DFT results

Si(CH3)2 adsorbed on Al/Cu-terminated η2-CuAl (001) (b < c < a axis convention) | rev-vdW-DF2 | shortest bond from adsorbate Si to surface Al 2.50 Å | C-H bond length within the adsorbate 1.10 Å | C-Si bond length within the adsorbate 1.90 Å